Calculated properties

According to DFT (r2SCAN), trinickel silicide (Ni<sub>3</sub>Si) [Pm-3m] (L12 structure, in shear on (111) along [11-2], other stresses relaxed) (remark: past the first instability in r2SCAN) has a min. Ni-Ni distance at max. stress (neighbors defined at zero strain) of 2.41 Å, a longest Ni–Ni bond length at peak stress (bonds as defined in the unstrained crystal) of 2.65 Å, a shortest Ni–Si bond length at peak stress among bonds present in the unstrained crystal of 2.41 Å and a largest separation of initially neighbouring nickel and silicon atoms at the highest stress reached of 2.65 Å.